Calculated properties

formula; system; method; remark; result
amorphous HfO₂ with a surface OH density of 6.7 nm⁻²; "surface O atom (bonded to H and Hf, and to C of the adsorbate; 0.8 Å above the adsorbate-free surface's top heavy atom) beside intact adsorbed HCHO, adsorbate coverage of 0.84 per nm²"; r²SCAN+rVV10; "one small patch, and a learned potential made the glass; at best metastable, as a reacted form is lower; a bond of the surface opens"; "bond length O-H 0.97 Å; bond length O-Hf 2.44 Å; bond length O-C (to the adsorbate) 1.47 Å"
the reaction Ru(cymene)(tmm)* → Ru(cyclo[C(C(CH3)2)CHCHC(CH3)CHCH])(tmm)* + H* on Ru(0001) precovered with 10.1 H per nm²; 1.59 nm² cell, cymene: p-cymene, tmm: trimethylenemethane; harmonic transition-state theory on r²SCAN+rVV10//rev-vdW-DF2; "the same calculation in rev-vdW-DF2 missed its lab check on clean surfaces' barriers; the search may have missed a lower arrangement of the layer; any barrier to entering the layer is left out; may be too fast, as any rise to the separated fragments isn't counted"; log10 of the reaction probability per collision from the gas (300 °C, if the layer doesn't block it) 0.0